Computed values

1. 12R-Ba4CeMn3O12, 600 K: r²SCAN+U frequency at 50% cumulative lattice thermal conductivity 68 1/cm, frequency at 90% cumulative lattice thermal conductivity 318 1/cm
2. LiAlSi2O6 [No. 15], 300 K: r2SCAN frequency at 50% cumulative lattice thermal conductivity 96 1/cm, frequency at 90% cumulative lattice thermal conductivity 428 1/cm
3. Ag2F5 [P-1], at 300 K: r2SCAN frequency at 50% cumulative lattice thermal conductivity 42 1/cm, frequency at 90% cumulative lattice thermal conductivity 443 1/cm
4. VRhAs [Pnma], at 600 K: r2SCAN frequency at 50% cumulative lattice thermal conductivity 72 1/cm, frequency at 90% cumulative lattice thermal conductivity 157 1/cm
5. Rb2Zr3OF12 [No. 166], 600 K: r2SCAN frequency at 50% cumulative lattice thermal conductivity 67 1/cm, frequency at 90% cumulative lattice thermal conductivity 256 1/cm
6. AgFeO2 [No. 15], 300 K: r²SCAN+U frequency at 50% cumulative lattice thermal conductivity 103 1/cm, frequency at 90% cumulative lattice thermal conductivity 249 1/cm
7. Sc2TeO6 [No. 150], 300 K: r2SCAN frequency at 50% cumulative lattice thermal conductivity 63 1/cm, frequency at 90% cumulative lattice thermal conductivity 141 1/cm
8. PdSiSeS2 [No. 12], 300 K: r²SCAN+rVV10 frequency at 50% cumulative lattice thermal conductivity 64 1/cm, frequency at 90% cumulative lattice thermal conductivity 164 1/cm